Calculated properties

Fm-3m ThSe(100) on C2/m As2Te3(100) was studied in r2SCAN+rVV10 (remark: this method failed a lab check: work of separation), where its work of separation equals 0.52 J m-2.
rhombohedral Bi4Te3 (10-14) grown on zinc-blende AlSb (111)B was studied in r2SCAN+rVV10, where its work of separation equals 0.76 J m-2, its minimum distance across the interface d_min equals 2.62 Å and its dipole-induced potential shift at the interface equals -0.35 eV.
Fm-3m PbSe(100) on P63/mmc LiO(10-12) was studied in r2SCAN+rVV10, where its work of separation equals 0.69 J m-2, its minimum distance across the interface d_min equals 2.45 Å and its dipole-induced potential shift at the interface equals 0.41 eV.
cubic GaN (100) grown on cubic ScN (100) was studied in r2SCAN+rVV10, where its work of separation equals 2.11 J m-2, its minimum distance across the interface d_min equals 1.93 Å and its dipole-induced potential shift at the interface equals 0.56 eV.
Fm-3m ZrO2(111) on R-3m Ca2Pt3O8(0001) was studied in r2SCAN+rVV10, where its work of separation equals 0.51 J m-2, its minimum distance across the interface d_min equals 2.38 Å and its dipole-induced potential shift at the interface equals 0.45 eV.
Within r2SCAN+rVV10, cubic RuAl (100) grown on tetragonal Ta4N5 (001) is found to have a work of separation of 5.55 J m-2, a minimum distance across the interface d_min of 2.08 Å and a contact potential difference Φ(RuAl) − Φ(Ta4N5) of 1.56 eV.
hexagonal Pt2B (0001) grown on cubic GaP (111)B was studied in r2SCAN+rVV10 (remark: this method failed a lab check: work of separation), where its work of separation equals 2.53 J m-2.
Within r2SCAN+rVV10, rhombohedral BaTiF6 (01-12) grown on tetragonal CdSnAs2 (110) is found to have a work of separation of 0.30 J m-2, a minimum distance across the interface d_min of 2.34 Å and a dipole-induced potential shift at the interface of -0.55 eV.
Within r2SCAN+rVV10, hexagonal Na3P (0001) grown on orthorhombic SrCO3 (100) is found to have a work of separation of 0.81 J m-2, a minimum distance across the interface d_min of 2.21 Å and a dipole-induced potential shift at the interface of -0.86 eV.
Rh(111) on TiAl-ended Ti3AlN(111) (antiperovskite structure) was studied in r2SCAN+rVV10 (remark: this method failed its lab check), where its work of separation equals 6.20 J m-2, its adhesion energy W_ad (capped at twice the metal's surface energy) equals 5.34 J m-2 and its wetting angle θ equals 0 deg.
Within r2SCAN+rVV10, CsCl-type ThTe (110) grown on monoclinic Zn2V2O7 (021) (remark: this method failed a lab check: work of separation) is found to have a work of separation of 2.70 J m-2.
I4/mmm Bi2O2Te(103) on F-43m TiNiSn(110) was studied in r2SCAN+rVV10, where its work of separation equals 1.94 J m-2, its minimum distance across the interface d_min equals 1.82 Å and its dipole-induced potential shift at the interface equals -0.19 eV.
Within r2SCAN+rVV10, cubic Sc2O3 (110) grown on tetragonal AlInP2 (112) [zincblende (110)] is found to have a work of separation of 0.85 J m-2, a minimum distance across the interface d_min of 1.79 Å and a dipole-induced potential shift at the interface of -1.41 eV.
rhombohedral Ni3C (11-23) grown on orthorhombic Pd7Se4 (100) was studied in r2SCAN+rVV10, where its work of separation equals 2.65 J m-2, its minimum distance across the interface d_min equals 2.06 Å and its contact potential difference Φ(Ni3C) − Φ(Pd7Se4) equals 0.19 eV.
Within r2SCAN+rVV10, orthorhombic IrSi (011) grown on hexagonal Be (10-10) is found to have a work of separation of 3.20 J m-2, a minimum distance across the interface d_min of 2.21 Å and a contact potential difference Φ(IrSi) − Φ(Be) of 0.29 eV.
hexagonal Sc2O2S (0001) grown on orthorhombic Ag2SeO4 (001) was studied in r2SCAN+rVV10, where its work of separation equals 0.90 J m-2, its minimum distance across the interface d_min equals 2.29 Å and its dipole-induced potential shift at the interface equals -0.39 eV.
rhombohedral Sr3P2O8 (0001) grown on cubic Li3Sb (111) was studied in r2SCAN+rVV10, where its work of separation equals 0.93 J m-2, its minimum distance across the interface d_min equals 1.87 Å and its dipole-induced potential shift at the interface equals -2.83 eV.
P42/mnm GeO2(100) on Pa-3 ZnSe2(100) was studied in r2SCAN+rVV10, where its work of separation equals 0.60 J m-2, its minimum distance across the interface d_min equals 2.04 Å and its dipole-induced potential shift at the interface equals 1.09 eV.
rhombohedral Ba2PCl (0001) grown on cubic Li2S (111) was studied in r2SCAN+rVV10, where its work of separation equals 0.21 J m-2, its minimum distance across the interface d_min equals 2.42 Å and its dipole-induced potential shift at the interface equals 0.23 eV.
tetragonal FePt (101) grown on monoclinic Y2SiO5 (11-1) was studied in r2SCAN+rVV10 (remark: this method failed a lab check: work of separation), where its work of separation equals 1.38 J m-2.
Pnnm CuSe2(001) on Pmmn Ag3Sn(100) was studied in r2SCAN+rVV10, where its work of separation equals 1.08 J m-2, its minimum distance across the interface d_min equals 2.62 Å and its contact potential difference Φ(CuSe2) − Φ(Ag3Sn) equals 0.68 eV.
Within r2SCAN+rVV10, I4/mcm Co2B(110) on Fm-3m MgO(100) (remark: this method failed a lab check: work of separation) is found to have a work of separation of 1.18 J m-2.
Within r2SCAN+rVV10, the V (110)/MgTiO3 (10−14) (ilmenite type) interface (remark: this method failed a lab check: a work of adhesion's change between two substrates) is found to have a work of separation of 2.45 J m-2, an adhesion energy W_ad (capped at twice the metal's surface energy) of 2.45 J m-2 and a wetting angle θ of 99 deg.
Within r2SCAN+rVV10, orthorhombic Sb2S3 (100) grown on orthorhombic Ge2ON2 (110) is found to have a work of separation of 0.77 J m-2, a minimum distance across the interface d_min of 2.07 Å and a dipole-induced potential shift at the interface of -0.23 eV.
InSe (0001) [P-6m2] grown on rhombohedral Sr2NI (0001) was studied in r2SCAN+rVV10, where its work of separation equals 0.15 J m-2, its minimum distance across the interface d_min equals 3.99 Å and its dipole-induced potential shift at the interface equals 0.14 eV.
hexagonal Y5Ge3 (10-10) grown on hexagonal MoTe2 (0001) was studied in r2SCAN+rVV10 (remark: this method failed a lab check: work of separation), where its work of separation equals 1.23 J m-2.
orthorhombic SnS (100) grown on cubic InAs (110) was studied in r2SCAN+rVV10, where its work of separation equals 0.35 J m-2, its minimum distance across the interface d_min equals 3.22 Å and its dipole-induced potential shift at the interface equals -0.36 eV.
Within r2SCAN+rVV10, rhombohedral Al4C3 (0001) grown on hexagonal MoS2 (0001) is found to have a work of separation of 0.78 J m-2, a minimum distance across the interface d_min of 2.60 Å and a dipole-induced potential shift at the interface of -1.16 eV.
Within r2SCAN+rVV10, the Al (001)/SiC (110) (zinc blende structure) interface (remark: this method failed its lab check) is found to have a work of separation of 2.60 J m-2, an adhesion energy W_ad (capped at twice the metal's surface energy) of 2.39 J m-2 and a wetting angle θ of 0 deg. In experiments on Al on SiC, the work of adhesion is 1.45 J/m² (1373 K, liquid metal).
Within r2SCAN+rVV10, Cu(111) on Sc2Si2O7(110) (thortveitite structure) (remark: this method failed a lab check: a work of adhesion's change between two substrates) is found to have a work of separation of 0.74 J m-2, an adhesion energy W_ad (capped at twice the metal's surface energy) of 0.74 J m-2 and a wetting angle θ of 127 deg.
Ca(111) on MoN(0001) (δ-MoN structure) was studied in r2SCAN+rVV10 (remark: this method failed its lab check), where its work of separation equals 3.37 J m-2 and its wetting angle θ equals 0 deg.
cubic Co2MnSi (110) grown on cubic Gd2O3 (110) was studied in r2SCAN+rVV10 (remark: this method failed a lab check: work of separation), where its work of separation equals 1.56 J m-2.